Calculated properties

triclinic SbBO3 (P-1), two-dimensional (2D) nanosheet, 4 monolayers; HSE03; electron affinity χ: 2.44 eV
Fe4Rh5Zn (P4/mmm); DFT-PBEsol (remark: without LO-TO splitting); maximum zone-center phonon frequency (no LO-TO splitting): 257 cm^-1
rhombohedral Cs2K2HgSb2 (cesium potassium mercury antimonide) (R-3m), (11-20) facet, thickness t = 6.1 Å; DFT (r2SCAN); γ_surf: 0.19 J m⁻²
tetragonal TaSiTe (P4/nmm), two-dimensional (2D) nanosheet, 2 monolayers; rVV10; work function: 4.34 eV